a-InGaZnO4 (cooling rate 3 K/ps), O atom (neighbours Ga at 1.87 Å (which has 5 O), Ga at 1.89 Å (4 O), Zn at 2.00 Å (4 O), In at 2.24 Å (6 O)), undefected host, quenched structure no. 8 by HSE06 ΔSCF on r²SCAN geometries (remark: not checked against measurements; a learned potential made the glass) → O 1s binding energy relative to the average for oxygen in the defect-free film 0.84 eV